Crystal & Theory & Remark & Thermochemical threshold energy at 0 K [eV] \\
\hline
the gas-phase dissociative electron attachment e⁻ + MoCp(NH2) → MoCp⁻ + NH2 & PBE0-D3(BJ)//ωB97X-D3(BJ) & not checked against measurements & 3.21 \\
gas-phase dissociative ionization e⁻ + PO(OMe)2 → P(OMe)2 + O⁺ + 2 e⁻ & CCSD(T)//ωB97X-D3(BJ) & not checked against measurements & 18.88 \\
Fe(CO)$_{2}$⁻ formation by electron attachment to gas-phase FeCl(CO)$_{2}$ with loss of a neutral chlorine atom & B2GP-PLYP-D3(BJ)//ωB97X-D3(BJ) & not checked against measurements; a ground state's spin is unsure; spin-contaminated & 3.29 \\
gas-phase dissociative ionization e⁻ + ZnH(SiMe3) → ZnH⁺ + SiMe3 + 2 e⁻ & ωB97M-V//ωB97X-D3(BJ) & not checked against measurements & 10.75 \\